First-principles data

With r²SCAN shifted to the HSE06 gap, we obtain for CeAgF5 [No. 15] a theoretical absorption onset relative to the band gap of 0.17 eV, a direct absorption edge (α = 10 μm⁻¹) of 2.70 eV, an absorption coefficient at 589 nm from direct transitions of 0.00 per μm and an ideal PCE at 0.5 μm absorber thickness (direct transitions only) of 10.0 %.
Calculations on C4H12Cl9NW3 [P-3m1] with r²SCAN+rVV10 shifted to the HSE06 gap yield a theoretical absorption onset relative to the band gap of 0.02 eV, a direct absorption edge (α = 10 μm⁻¹) of 2.57 eV, an absorption coefficient at 589 nm from direct transitions of 0.38 per μm and an ideal PCE at 0.5 μm absorber thickness (direct transitions only) of 21.1 %.
Calculations on UHSeS [No. 160] with r²SCAN+rVV10 shifted to the HSE06 gap yield a theoretical absorption onset relative to the band gap of 0.00 eV, a direct absorption edge (α = 10 μm⁻¹) of 1.90 eV, an absorption coefficient at 589 nm from direct transitions of 27 per μm and an ideal PCE at 0.5 μm absorber thickness (direct transitions only) of 25.0 %.
With r²SCAN+rVV10 shifted to the HSE06 gap, we obtain for RbKPdSe2 [No. 44] a theoretical absorption onset relative to the band gap of 0.72 eV, a direct absorption edge (α = 10 μm⁻¹) of 2.75 eV, an absorption coefficient at 589 nm from direct transitions of 0.00 per μm and an ideal PCE at 0.5 μm absorber thickness (direct transitions only) of 8.4 %.
Calculations on Rb4PoSe [No. 123] with r²SCAN shifted to the HSE06 gap+SOC yield a theoretical absorption onset relative to the band gap of 0.27 eV, a direct absorption edge (α = 10 μm⁻¹) of 2.99 eV, an absorption coefficient at 589 nm from direct transitions of 1.3 per μm and an ideal PCE at 0.5 μm absorber thickness (direct transitions only) of 21.0 %.
Calculations on In12Ga4Rh2O15 [No. 31] with r²SCAN shifted to the HSE06 gap yield a theoretical absorption onset relative to the band gap of 0.21 eV, a direct absorption edge (α = 10 μm⁻¹) of 2.71 eV, an absorption coefficient at 589 nm from direct transitions of 0.00 per μm and an ideal PCE at 0.5 μm absorber thickness (direct transitions only) of 10.2 %.
With r²SCAN+rVV10 shifted to the HSE06 gap, we obtain for Cs2NaGdP2 [No. 72] a theoretical absorption onset relative to the band gap of 0.41 eV, a direct absorption edge (α = 10 μm⁻¹) of 2.45 eV, an absorption coefficient at 589 nm from direct transitions of 0.36 per μm and an ideal PCE at 0.5 μm absorber thickness (direct transitions only) of 15.8 %.
Calculations on Na2Fe2NpO6 [No. 8] with r²SCAN+U shifted to the HSE06 gap yield a theoretical absorption onset relative to the band gap of 0.02 eV, a direct absorption edge (α = 10 μm⁻¹) of 2.23 eV, an absorption coefficient at 589 nm from direct transitions of 4.0 per μm and an ideal PCE at 0.5 μm absorber thickness (direct transitions only) of 20.8 %.
Calculations on GdSiTe3 [No. 148] with r²SCAN+rVV10 shifted to the HSE06 gap yield a theoretical absorption onset relative to the band gap of 0.21 eV, a direct absorption edge (α = 10 μm⁻¹) of 2.22 eV, an absorption coefficient at 589 nm from direct transitions of 7.5 per μm and an ideal PCE at 0.5 μm absorber thickness (direct transitions only) of 24.2 %.
Calculations on Eu(OH)Br [C2/m] with r²SCAN shifted to the HSE06 gap yield a theoretical absorption onset relative to the band gap of 0.79 eV, a direct absorption edge (α = 10 μm⁻¹) of 3.38 eV, an absorption coefficient at 589 nm from direct transitions of 0.00 per μm and an ideal PCE at 0.5 μm absorber thickness (direct transitions only) of 6.7 %.
With r²SCAN+rVV10 shifted to the HSE06 gap, we obtain for Rb4HgAs2 [No. 166] a theoretical absorption onset relative to the band gap of 0.78 eV, a direct absorption edge (α = 10 μm⁻¹) of 2.47 eV, an absorption coefficient at 589 nm from direct transitions of 1.5 per μm and an ideal PCE at 0.5 μm absorber thickness (direct transitions only) of 15.4 %.
Calculations on Cs4Zn2PbSn [Amm2] with r²SCAN shifted to the HSE06 gap yield a theoretical absorption onset relative to the band gap of 0.09 eV, a direct absorption edge (α = 10 μm⁻¹) of 1.43 eV, an absorption coefficient at 589 nm from direct transitions of 43 per μm and an ideal PCE at 0.5 μm absorber thickness (direct transitions only) of 27.2 %.
With r²SCAN shifted to the HSE06 gap, we obtain for KBi2CuS4 [Cmc21] a theoretical absorption onset relative to the band gap of 0.18 eV, a direct absorption edge (α = 10 μm⁻¹) of 2.53 eV, an absorption coefficient at 589 nm from direct transitions of 2.3 per μm and an ideal PCE at 0.5 μm absorber thickness (direct transitions only) of 25.0 %.
With r²SCAN+rVV10 shifted to the HSE06 gap, we obtain for P-copper tungsten sulfide a theoretical absorption onset relative to the band gap of 0.58 eV, a direct absorption edge (α = 10 μm⁻¹) of 3.08 eV, an absorption coefficient at 589 nm from direct transitions of 0.00 per μm and an ideal PCE at 0.5 μm absorber thickness (direct transitions only) of 6.3 %.
Calculations on KBr2Cl [No. 8] with r²SCAN+rVV10 shifted to the HSE06 gap yield a theoretical absorption onset relative to the band gap of 0.34 eV, a direct absorption edge (α = 10 μm⁻¹) of 3.53 eV, an absorption coefficient at 589 nm from direct transitions of 0.00 per μm and an ideal PCE at 0.5 μm absorber thickness (direct transitions only) of 1.2 %.
Calculations on K3La3CeS8 [R-3m] with r²SCAN+rVV10 shifted to the HSE06 gap yield a theoretical absorption onset relative to the band gap of 0.18 eV, a direct absorption edge (α = 10 μm⁻¹) of 2.98 eV, an absorption coefficient at 589 nm from direct transitions of 0.00 per μm and an ideal PCE at 0.5 μm absorber thickness (direct transitions only) of 6.2 %.
With r²SCAN shifted to the HSE06 gap, we obtain for LaCrOS2 [No. 62] a theoretical absorption onset relative to the band gap of 0.47 eV, a direct absorption edge (α = 10 μm⁻¹) of 2.62 eV, an absorption coefficient at 589 nm from direct transitions of 0.00 per μm and an ideal PCE at 0.5 μm absorber thickness (direct transitions only) of 9.5 %.
Calculations on RaFeN3 [No. 63] with r²SCAN shifted to the HSE06 gap yield a theoretical absorption onset relative to the band gap of 0.13 eV, a direct absorption edge (α = 10 μm⁻¹) of 2.37 eV, an absorption coefficient at 589 nm from direct transitions of 5.7 per μm and an ideal PCE at 0.5 μm absorber thickness (direct transitions only) of 23.0 %.
With r²SCAN shifted to the HSE06 gap+SOC, we obtain for Cs3NaNp2O9 [No. 164] a theoretical absorption onset relative to the band gap of 0.26 eV, a direct absorption edge (α = 10 μm⁻¹) of 3.67 eV, an absorption coefficient at 589 nm from direct transitions of 0.00 per μm and an ideal PCE at 0.5 μm absorber thickness (direct transitions only) of 11.7 %.
With r²SCAN+U shifted to the HSE06 gap, we obtain for MnPtO4 [No. 109] a theoretical absorption onset relative to the band gap of 0.41 eV, a direct absorption edge (α = 10 μm⁻¹) of 2.69 eV, an absorption coefficient at 589 nm from direct transitions of 5.0 per μm and an ideal PCE at 0.5 μm absorber thickness (direct transitions only) of 20.9 %.
Calculations on ZrS4Cl6 [No. 2] with r²SCAN+rVV10 shifted to the HSE06 gap yield a theoretical absorption onset relative to the band gap of 0.03 eV, a direct absorption edge (α = 10 μm⁻¹) of 2.41 eV, an absorption coefficient at 589 nm from direct transitions of 0.00 per μm and an ideal PCE at 0.5 μm absorber thickness (direct transitions only) of 17.4 %.
Calculations on AcIrH4 [No. 15] with r²SCAN shifted to the HSE06 gap+SOC yield a theoretical absorption onset relative to the band gap of 0.00 eV, a direct absorption edge (α = 10 μm⁻¹) of 2.37 eV and an ideal PCE at 0.5 μm absorber thickness (direct transitions only) of 22.4 %.
Calculations on LaInOSe2 [No. 129] with r²SCAN shifted to the HSE06 gap yield a theoretical absorption onset relative to the band gap of 0.28 eV, a direct absorption edge (α = 10 μm⁻¹) of 3.17 eV, an absorption coefficient at 589 nm from direct transitions of 2.1 per μm and an ideal PCE at 0.5 μm absorber thickness (direct transitions only) of 19.0 %.
Calculations on BaMg2P2 [No. 164] with r²SCAN+rVV10 shifted to the HSE06 gap yield a theoretical absorption onset relative to the band gap of 0.71 eV, a direct absorption edge (α = 10 μm⁻¹) of 2.54 eV, an absorption coefficient at 589 nm from direct transitions of 0.00 per μm and an ideal PCE at 0.5 μm absorber thickness (direct transitions only) of 8.4 %.